Simulation summary

compound; space group; case; functional; remark; result
lead tetrafluoride (PbF4); #139; -; r²SCAN+rVV10; -; "exfoliation energy 27.6 meV/Å²; exfoliation energy 101 meV/atom; layer ionisation energy 11.05 eV"
La21Mn8C12Sb7; #225; (111) facet, top layer La, then Mn; r2SCAN; -; work function 2.7 eV
Ca4GeN4; #14; La-on-Ca substitution (La(Ca)), site 4e at 0.05 0.08 0.38; r²SCAN with HSE06 band edges; -; "transition level above valence band (+1/0) 2.43 eV; transition level below conduction band (+1/0) 0.02 eV"
β-GaSe; P63/mmc; O on Se's site, in the growth that favours it most; r²SCAN+rVV10 with HSE06 band edges; -; "formation energy with Fermi level at valence band top (charge 0) 0.93 eV; formation energy with Fermi level at valence band top (charge -1) 3.08 eV; formation energy with Fermi level at valence band top (charge -2) 4.93 eV"
Bi2SnTe4; R-3m; (0001) surface, ending in Te over Bi; r²SCAN+rVV10; -; surface energy 0.2 J/m²
LaPd0.5Y0.5O3; #62; random solid solution; r2SCAN; -; "mixing energy 19.9 meV/atom; interaction parameter 0.398 eV per shared site; density 6.67 g/cm³; volume above Vegard's law 0.4 %"
bixbyite yttrium oxide; -; Li(i) diffusion, q=+1; r2SCAN; this method missed its lab check; migration barrier (in all three dimensions) 0.80 eV
Ag2Ga2SeS3; #5; F-on-Se substitution (F(Se)); HSE06; -; "transition level above valence band (+1/-1) 1.71 eV; transition level below conduction band (+1/-1) 0.32 eV"